First-principles data

SevenNet-0 (machine-learned potential) gives MoRu4Al3 (space group #123) a GH of 62.11 GPa, a Hill-averaged Young's modulus of 171.9 GPa, an elastic stiffness coefficient c11 of 333.8 GPa, an elastic stiffness coefficient c12 of 188.4 GPa, an elastic stiffness coefficient c13 of 204.0 GPa and an elastic stiffness coefficient c33 of 366.7 GPa.

Stillinger-Weber (force field) predicts that Cd2HgZnS3Se (space group #6) has a GH of 33.17 GPa, a Hill-averaged Young's modulus of 85.19 GPa, a maximum zone-centre vibrational frequency of the computational cell of 420.5 cm⁻¹, a mixing energy relative to Cd3ZnS3Se and Hg3ZnS3Se in the Pm structure of 1.032 meV/atom, an isotropic Poisson ratio (VRH) of 0.284 and a polycrystalline longitudinal sound velocity of 4.399 km/s.

PBEsol predicts that In2SnTe (space group #122) has a GH of 15.57 GPa, a Hill-averaged Young's modulus of 40.80 GPa, an elastic stiffness coefficient c11 of 48.47 GPa, an elastic stiffness coefficient c12 of 29.95 GPa, an elastic stiffness coefficient c13 of 28.69 GPa and an elastic stiffness coefficient c33 of 50.62 GPa.

SevenNet-0 (machine-learned potential) predicts that Mg3Zn2Ag3 (space group #189) has a GH of 19.20 GPa, a Hill-averaged Young's modulus of 52.02 GPa, an elastic stiffness coefficient c11 of 92.33 GPa, an elastic stiffness coefficient c12 of 51.28 GPa, an elastic stiffness coefficient c13 of 50.03 GPa and an elastic stiffness coefficient c33 of 63.21 GPa.

MACE-MPA-0 (machine-learned potential) gives CaYPd4In2 (space group #187) a GH of 28.44 GPa, a Hill-averaged Young's modulus of 73.54 GPa, an elastic stiffness coefficient c11 of 118.1 GPa, an elastic stiffness coefficient c12 of 52.74 GPa, an elastic stiffness coefficient c13 of 35.28 GPa and an elastic stiffness coefficient c33 of 72.26 GPa.

PET-OMAD-S (machine-learned potential) predicts that Nb2H (space group C2/m) has a GH of 56.30 GPa, a Hill-averaged Young's modulus of 151.8 GPa, an isotropic Poisson ratio (VRH) of 0.348, a polycrystalline longitudinal sound velocity of 5.410 km/s, a transverse sound velocity vt of the polycrystalline aggregate of 2.610 km/s and a Debye temperature from elastic constants of 376.2 K.

SevenNet-l3i5 (machine-learned potential) gives MgHfF6 (space group #225) a GH of 38.14 GPa, a Hill-averaged Young's modulus of 98.68 GPa, an elastic stiffness coefficient c11 of 186.3 GPa, an elastic stiffness coefficient c12 of 26.52 GPa, an elastic stiffness coefficient c44 of 22.07 GPa and an isotropic Poisson ratio (VRH) of 0.294.

PBEsol gives Ag2ZnSnTe4 (space group I-4) a GH of 16.01 GPa, a Hill-averaged Young's modulus of 43.11 GPa, an elastic stiffness coefficient c11 of 60.49 GPa, an elastic stiffness coefficient c12 of 40.67 GPa, an elastic stiffness coefficient c13 of 40.16 GPa and an elastic stiffness coefficient c33 of 58.51 GPa.

MACE-MPA-0 (machine-learned potential) predicts that Na2TiCrS4 (space group #10) has a GH of 33.45 GPa, a Hill-averaged Young's modulus of 83.68 GPa, an isotropic Poisson ratio (VRH) of 0.251, a polycrystalline longitudinal sound velocity of 5.699 km/s, a transverse sound velocity vt of the polycrystalline aggregate of 3.286 km/s and a Debye temperature from elastic constants of 411.7 K.

EAM (force field) predicts that ZrAuCu2 (space group #25) (remark: doubtful: it relaxed to a cell whose proportions differ from the given one's by over 8%) has a GH of 28.52 GPa, a Hill-averaged Young's modulus of 79.39 GPa, an isotropic Poisson ratio (VRH) of 0.392, a polycrystalline longitudinal sound velocity of 3.833 km/s, a transverse sound velocity vt of the polycrystalline aggregate of 1.617 km/s and a Debye temperature from elastic constants of 216.9 K.

PBEsol predicts that Rb2NaAuO (space group #123) has a GH of 12.74 GPa, a Hill-averaged Young's modulus of 31.96 GPa, an elastic stiffness coefficient c11 of 43.97 GPa, an elastic stiffness coefficient c12 of 6.31 GPa and an elastic stiffness coefficient c13 of 10.45 GPa.

MACE-MPA-0+D3(BJ) (machine-learned potential) gives SrScAgS3 (space group #63) a GH of 32.54 GPa, a Hill-averaged Young's modulus of 83.46 GPa, an isotropic Poisson ratio (VRH) of 0.282, a polycrystalline longitudinal sound velocity of 4.866 km/s, a transverse sound velocity vt of the polycrystalline aggregate of 2.679 km/s and a Debye temperature from elastic constants of 324.6 K.